Computed values

chalcopyrite AuInTe2 by rev-vdW-DF2 -> average volume per atom 34.5 A^3/atom
PtWZr6 (I4/mmm, no. 139) by DFT-HSE06 -> formation energy from the elements -0.18 eV atom⁻¹
Al3FeTiZr (R3m, no. 160) by AM05 -> average volume per atom 15.5 A^3/atom
ordered PtSe0.5S0.5 (Fmmm, no. 69), uniaxial strain ε = -0.75% along [100] by DFT-HSE06 -> average volume per atom 20.0 A^3/atom
Al2Pt3Sr (P6/mmm, no. 191) by DFT-PBEsol -> average DOS within approximately ±0.2 eV of the Fermi level 0.279 states/eV per atom, unscreened plasma energy averaged over polarisation directions 5.436 eV, Drude plasma frequency for light polarized along c 8.265 eV, product of resistivity and electron mean free path, averaged over directions 15.85 10⁻¹⁶ Ω m², product of resistivity and electron mean free path in the ab plane 35.67 10⁻¹⁶ Ω m², ρλ product along [001] 7.506 10⁻¹⁶ Ω m²
Au2CaGa3 (P6/mmm, no. 191) by HSE12+SOC -> average DOS within approximately ±0.2 eV of the Fermi level 0.235 states/eV per atom
GaIn2N3 (P-3m1, no. 164), +1.5% [0001] uniaxial strain, lateral dimensions fixed by DFT-PBEsol -> strain energy 2.920 meV/atom, σ (uniaxial, tension positive) 5.672 GPa
Ni3V (I4/mmm, no. 139), in the TaNi3 lattice by LAK -> net spin moment 0.13 μB per atom
ordered NaAl0.5Ga0.5Se2 (I-42m, no. 121) by SevenNet-l3i5 (machine-learned potential) -> Voigt–Reuss–Hill shear modulus 10.82 GPa, Young's modulus (Voigt–Reuss–Hill average) 28.51 GPa, highest Γ-point phonon frequency of the simulation cell 355.1 cm^-1, Poisson's ratio νH in the Hill approximation 0.318
β-BeO, under an applied pressure of 5 GPa by DFT-r2SCAN -> ΔV/V0 -2.286 %
BIn2P3 (I-4m2, no. 119) by PET-MAD-S 1.6 (machine-learned potential) -> C44 50.39 GPa, Poisson's ratio νH in the Hill approximation 0.289, theoretical Vickers hardness (Hv, empirical model) 6.374 GPa, speed of sound (longitudinal, polycrystalline) 5.601 km/s, polycrystalline shear wave velocity 3.051 km/s, Debye temperature (elastic) 371.1 K
CHfSiSn (P3m1, no. 156), in the GeSiCSn lattice by MACE-MPA-0 (machine-learned potential) (remark: without LO-TO splitting) -> highest Γ-point phonon frequency 607 cm^-1